Simulation summary

When an O vacancy holding one H (charge 0; as H on metal; the missing O was bonded to 2 In and 2 Zn; nearest metals Zn at 1.7 Å, Zn at 1.7 Å, In at 2.7 Å, Ga at 3.0 Å and In at 3.2 Å) in InGaZnO₄ quenched into the amorphous state at 270 K ps⁻¹ is calculated with DFT-HSE06 (remark: not checked against measurements; a learned potential made the glass; the structure isn't a minimum in HSE06; it may ionize in a larger cell), the energy with respect to the mean of the two adjacent charge states (positive means this state is never stable) is 1.55 eV. When one He atom in normal-density amorphous SiO₂ generated by bond switching (at the minimum-energy site of one simulation cell, centre 3.07 Å from the closest atom of the guest-free glass, closest contact He···O = 3.08 Å) is calculated with r2SCAN on r2SCAN+rVV10 geometries (remark: not checked against measurements; the glass is a bond-switching model), the E_sol (vs. free gas, < 0 if bound) is -0.01 eV.